crystal & space group & theory & volume [Å³/atom] \\
\hline
Pd3InAl2 & P4/mmm & DFT-r2SCAN & 15.3 \\
Co$_4$NiGa$_5$ intermetallic & P4/mmm & DFT-r2SCAN & 11.7 \\
potassium manganese uranium telluride (K$_2$MnU$_2$Te$_6$) & C2/m & r2SCAN+rVV10 & 36.7 \\
strontium silver antimonide (Sr$_2$AgSb) & Amm2 & r2SCAN+rVV10 & 32.4 \\
TlRhIO6 & P312 & DFT-r2SCAN & 13.9 \\
beryllium aluminum selenide (BeAl$_2$Se$_4$) & I$\bar{4}$ & DFT-r2SCAN & 22.4 \\
Ru$_2$FeAl intermetallic & Fm$\bar{3}$m & DFT-r2SCAN & 13.1 \\
lead magnesium cadmium fluoride (PbMgCdF$_6$) & P$\bar{3}$1c & DFT-r2SCAN & 15.3 \\